{"formula": "NbTi3Zr2", "sg": "P-6m2", "xc": "LDA (VWN)", "remark": "doubtful: it includes the strain energy of another functional's geometry", "mixing energy relative to ZrTi2 and ZrNb2 in the P-6m2 structure [meV per atom]": 16.64}